## LaPtAuSi2 in #129, (100)-oriented surface, film 6.5 angstroms in thickness
PBEsol results
surface energy: 1.48 J/m²

## Y4HfRh5 in P4/mmm, (110) surface, 7.0 Å film
r2SCAN results
surface energy: 1.45 J/m²

## CsLuTe2 in P63/mmc, (11-20) surface, 11.0 Å film
MS1 results
remark: doubtful: it includes the strain energy of another functional's geometry
surface energy: 0.35 J/m²

## ordered InTe0.5Se0.5 in #166, (11-20)-oriented surface, film 8.5 angstroms in thickness
HSE06 results
remark: doubtful: it includes the strain energy of another functional's geometry
surface energy: 0.19 J/m²

## 9R elemental lithium in #166, (0001)-oriented surface, film 14.9 angstroms in thickness
r²SCAN+D4 results
remark: doubtful: it includes the strain energy of another functional's geometry
surface energy: 0.56 J/m²

## Sr2BiI in #166, (11-20)-oriented surface, film 7.3 angstroms in thickness
PBEsol results
surface energy: 0.58 J/m²

## In2AlAs3 in #5, (100)-oriented surface, film 6.3 angstroms in thickness
SOGGA results
remark: doubtful: it includes the strain energy of another functional's geometry
surface energy: 0.71 J/m²

## CrRh5 in #189, (10-10)-oriented surface, film 12.0 angstroms in thickness
HSE06 results
remark: doubtful: it includes the strain energy of another functional's geometry
surface energy: 2.70 J/m²

## YIr2GaSi in P4/nmm, (100) surface, 4.1 Å film
PBEsol results
surface energy: 1.76 J/m²

## SnGeTe2 in Fdd2, (100) surface, 15.1 Å film
r2SCAN results
surface energy: 0.33 J/m²

## NbNiGe in #62, (010)-oriented surface, film 3.7 angstroms in thickness
PBEsol results
surface energy: 2.24 J/m²

## Ti2Te in #139, (100)-oriented surface, film 8.7 angstroms in thickness
HISS results
remark: doubtful: it includes the strain energy of another functional's geometry
surface energy: 1.43 J/m²